First-principles data

Compound	System	Method	Remark	Result
fluorinated anatase TiO2(101), with 10.3 F per nm²	reaction Ti* + F* + Hacac(g) → Ti(acac)* + HF(g) at a top Ti atom (originally bonded to 4 O and 2 F), A = 1.16 nm² per surface cell	HSE06-D3(BJ)//r2SCAN+rVV10	not checked against measurements	energy of reaction for ligand uptake -0.22 eV
the transition state of the gas-phase ligand exchange GeH4 + SiH3N(CH3)2 → GeH3N(CH3)2 + SiH4	singlet path	ωB97X-D3(BJ)	-	magnitude of ν_imag 339 cm-1; germanium–silicon interatomic distance for the additional bond joining the reactants 2.92 angstrom; MBO of the extra Ge–Si bond between the two reactants 0.15; Hirshfeld partial charge summed over the first reactant's atoms -0.07 e
hexagonal Laves phase CaMg2	structure optimized with r2SCAN	HSE06 + Boltzmann transport with a constant mean free path	the same calculation in r2SCAN missed its lab check	low-field ordinary Hall constant at 295 K for a field applied along the a direction (positive if hole-like) 3.33 ×10⁻¹⁰ m³/C; R_H (ordinary, B → 0, B ∥ c, T = 295 K, negative if electron-like) 2.50 ×10⁻¹⁰ m³/C; ordinary Hall coefficient R_0 in the weak-field limit at 295 K, averaged over directions (negative for electron-like carriers) 3.06 ×10⁻¹⁰ m³/C
hydroxylated m-HfO2(-111) slab with 2.3 singly coordinated and 2.3 bridge-bonded OH groups per nm² of surface	O atom (in C9H24HfN3O3; bonded to O and C, and to Hf of the surface) of the adsorbed product of the step O-Hf(NEtMe)3* + O3 → O-Hf(NEtMe)2(NMeCHMe-OOOH)* (earlier: Hf(NEtMe)4 binds at O-H and loses NEtMe as HNEtMe), adsorbed at an areal density of 0.76/nm²	HSE06 ΔSCF on r2SCAN+rVV10 geometries	its lab check passed, but had no case like this; the product may have lower forms; less sure, as electrons probably drifted into a level that the hole pulls down	binding energy E_b of the oxygen 1s level with respect to the vacuum level of the surface without adsorbates (calibrated to one measured line) 538.61 eV; O 1s CLS relative to the substrate component 3.41 eV
a free-standing (101) film of 8 cation layers cut from polar orthorhombic (Pca21) Hf0.5Zr0.5O2	polar axis c, Hf and Zr in alternate planes, with 2 × (O replaced by 2 F) on each face per 37 Å² cell	one-shot HSE06 on r2SCAN+rVV10 orbitals and geometries	not checked against measurements; it may have no barrier to the lower form; only metastable; the k-mesh can miss a band edge	E_ea relative to the bulk conduction-band edge (positively polarised face) 2.97 eV; electron affinity of the P− face measured from the bulk E_C 4.79 eV
reaction of adsorbed Al(CH3)3 with adsorbed RuCl4 to form adsorbed Al(CH3)3Cl and RuCl3 on Ru(0001)	-	harmonic transition-state theory on r2SCAN+rVV10//rev-vdW-DF2	the same calculation in rev-vdW-DF2 missed its lab check on barriers; only an estimate, as no saddle converged	log10(k_f/s⁻¹) at 200 °C, per site at unit coverages 10.7; log10(k_f/s⁻¹) at 300 °C, per site at unit coverages 11.1; log10(k_f/s⁻¹) at 400 °C, per site at unit coverages 11.4
w-AlN:Sc with Sc at 25% of cation sites	(0001) film, in-plane biaxial strain -2%, a single quasi-random Al36Sc12N48 configuration	r²SCAN	not checked against measurements	a lattice parameter 3.159 angstrom; c-axis lattice constant 5.105 angstrom
hexagonal wurtzite ZnO(0001) slab between the N-terminated (111) surfaces of two TaN electrodes shorted together	single-domain film of 8 cation layers, sharp interfaces, rocksalt TaN electrodes strained to the film lattice	LDA on r2SCAN+rVV10 geometries	the same calculation in HSE06 missed its lab check; an electrode reconstructed; sensitive to the k-mesh; carriers spilled into the film in r2SCAN+rVV10, so barriers and fields reflect a pinned band edge, not the interface	electron injection barrier at the electrode from which the polarization points away -0.95 eV; electron injection barrier at the electrode to which the polarization points -0.36 eV; depth of the valence-band maximum below the electrode Fermi level (P away from the interface) 1.71 eV; hole barrier height for polarization directed toward the interface 1.12 eV
amorphous oxide with a metal composition of In:Ga:Zn = 4:1:1	O atom (bonded to 2 In and 1 Ga at 1.84 to 2.07 Å), sample 2, generated by quenching, no defect introduced	HSE06 on r2SCAN geometries	such values missed their lab check; a learned potential made the glass	nuclear quadrupole coupling constant C_Q of ¹⁷O 5.49 MHz
Li-Si co-doped wurtzite GaN with 8.33% Li and 16.7% Si on the cation sites	zero stress, one Ga36Si8Li4N48 special quasirandom structure (SQS)	r2SCAN+rVV10	-	crystal volume per cation-sublattice site 21.74 Å3; c-to-a ratio 1.628; mean wurtzite internal parameter u 0.3761
Ni diffusion along the Σ3(111)[1-10] symmetric tilt GB in fcc Al	-	GGA-PBEsol	the same calculation in r2SCAN missed its lab check	activation energy for migration of the Ni–vacancy pair on Al sites along [1-10] 0.88 eV; activation energy for migration of the Ni–vacancy pair on Al sites along [11-2] 0.88 eV; E_m of the Ni interstitial/interstitialcy along [1-10] 0.62 eV; E_m of the Ni interstitial/interstitialcy along [11-2] 0.62 eV
HF adsorbed on Si0.5Ge0.5(100)-(2×1), with one Cl on each dimer atom	coverage 0.82 per nm², intact	ωB97M-V//r2SCAN+rVV10	not checked against measurements; one random arrangement of the alloy	adsorption energy (negative if bound) -0.40 eV